Nb₂Te (No. 129) | HSE06+D3(BJ) | lowest zone-center optical phonon frequency (negative if imaginary) 51.84 cm-1
Ga4PAsSb2 (R3m), at 4.5 GPa | SevenNet-l3i5 (machine-learned potential) | lowest zone-center optical phonon frequency (negative if imaginary) 38.01 cm-1
AuZn₅ (No. 189), at a pressure of 5 GPa | DFT (PBEsol) | lowest zone-center optical phonon frequency (negative if imaginary) 97.05 cm-1
Nb₃V₂Cr (No. 65), (001) plane strained biaxially by +2.4% | DFT (PBEsol) | lowest zone-center optical phonon frequency (negative if imaginary) 118.9 cm-1